Computed values

InRb2Sb2Sr (Ibam, No. 72) by r2SCAN+rVV10 → reflectance (450 nm) 31 %, reflectance (550 nm) 29 %, reflectance (633 nm) 35 %, reflectance (650 nm) 34 %
BaInIrMg2 (P4/mmm, No. 123) by r²SCAN → mean Bader charge (Ba) 1.11 e, mean Bader charge (Mg) 1.31 e, mean Bader charge (Ir) -3.57 e, mean Bader charge (In) -0.15 e
BaBr4Na2 (Cmcm, No. 63) by r2SCAN+rVV10 shifted to the HSE06 gap → refractive index at long wavelengths 1.76, electronic permittivity 3.08, refractive index at 589 nm 1.79, birefringence at long wavelengths 0.027, birefringence at 589 nm 0.029, Abbe number 35
Rb2S2SeSn2 (C2/m, No. 12) by r2SCAN+rVV10 → band centre from the valence band top (filled shells, Se 4p) -2.40 eV, electrons per atom (filled shells, S 3p) 4.9, band centre from the valence band top (filled shells, S 3p) -2.99 eV
CaF6NiRb2 (Fm-3m, No. 225) by r2SCAN+U → formation energy -3.20 eV per atom
O4Rb2SrTh (P2/m, No. 10) by r²SCAN → quadrupole coupling size (Th) 3979 MHz, highest NQR line (Th) 1190 MHz
BaPbP2O7 (Pnma) by r²SCAN → mean Bader basin volume (Ba) 24.0 Å³, mean Bader basin volume (Pb) 21.5 Å³, mean Bader basin volume (P) 2.9 Å³, mean Bader basin volume (O) 16.5 Å³
Cr3SBr4Cl3 (P3m1) by r2SCAN+U+rVV10 → mean electron effective mass 1.70 electron masses